Calculated properties

Calculations on the gas-phase reaction NiCl2(AsH3) → NiCl2 + AsH3 with PBE0-D3(BJ) (remark: this method missed its lab check) yield a bond dissociation energy at 298 K (as an enthalpy) of 66.1 kJ/mol and a ΔrS(298 K, 1 bar) of 106 J/(mol K).
Calculations on Mo(C₆H₆)* on Si-terminated t-MoSi₂(112) with optB88-vdW//rev-vdW-DF2 (remark: the same calculation in rev-vdW-DF2 missed its lab check) yield a formation energy, ΔE_form, using solid Mo, CH₄ gas and H₂ gas as references of 4.53 eV.
Calculations on the gas-phase reaction SiCpCl3 → SiCpCl2 + Cl with ωB97M(2)//PBE0-D3(BJ) yield a bond dissociation energy at 298 K (as an enthalpy) of 467.1 kJ/mol.
With r2SCAN + Landauer transport, we obtain for tantalum on the Ru sublattice at the Σ3 (112)[1-10] symmetric tilt grain boundary in RuAl with the CsCl structure (2.29 solute atoms/nm²) (remark: this method missed its lab check on pure metals' clean boundaries; the solute changed the boundary's structure; may not be converged) a solute-induced increase in specific grain boundary resistance of 0.422 fΩ m², an area-normalized resistance of 1.08 fΩ m², a mean reflection coefficient for electrons of 59.6 % and a Landauer conductance per unit cross-sectional area of 0.5530 ×10¹⁵ S/m².